Computed values

## nitrogen interstitial impurity at the Σ75 asymmetric boundary in bcc molybdenum ((3 4̄ 0)/(2 1̄1 10), 52.2° misorientation), site ranked 3 of 147 from the most stable by a learned potential, 0.67 solute atoms per nm²
r²SCAN results
remark: not checked against measurements
segregation energy from its most stable site in bulk Mo (negative if bound): -1.98 eV